DFT results

| Compound | Space group | Theory | Mean Bader effective charge Q_B of In [e] | Mean Bader effective charge Q_B of U [e] | Mean Bader effective charge Q_B of I [e] |
|---|---|---|---|---|---|
| In₃UI₇ | P1, No. 1 | r2SCAN+U | 0.66 | 2.03 | -0.57 |